| formula | space group | system | theory | remark | result |
|---|---|---|---|---|---|
| CaCu2Al2 | I4/mmm | germanium substitutional on aluminum, 1 out of 10 | r2SCAN meta-GGA | - | substitutional energy -0.08 eV |
| Ca2PF | Pmmn | - | MGGAC | - | calculated direct band gap 1.853 eV |
| Co5Ge3 | P63/mcm | (10-11) surface, 9.3 Å film | r²SCAN+rVV10 | - | DOS within ~0.2 eV of EF 0.450 states/eV per atom; near-EF spin polarization -22.83 %; highest spin magnetic moment among all atomic sites 1.753 Bohr magnetons |
| InRhCu10 | Cm | - | DFT (PBEsol) | - | volume 12.3 Å³/atom |
| Sr7Au3 | P63mc | neutral strontium vacancy (site 3 of 3), 40-atom supercell, Sr-rich conditions | HSE06 hybrid DFT | doubtful: it includes the strain energy of another functional's geometry | defect formation energy 1.01 eV |
| Mn2Rh6B | Fm-3m | neutral boron self-interstitial, 36-atom host supercell | HISS | doubtful: the result may have an error that comes from the set-up or the analysis | highest spin magnetic moment among all atomic sites 4.455 Bohr magnetons |
| CeCr4Mn3O12 | Im-3 | - | HLE17 | not the ground state | DOS within ~0.4 eV of EF 0.251 states/eV per atom; near-EF spin polarization 100 %; highest spin magnetic moment among all atomic sites 3.984 Bohr magnetons |
| SiSbSe3 | R-3 | two-dimensional structure, thickness 1 layer | r²SCAN+D3(BJ) | - | energy of cleavage 0.29 J m-2 |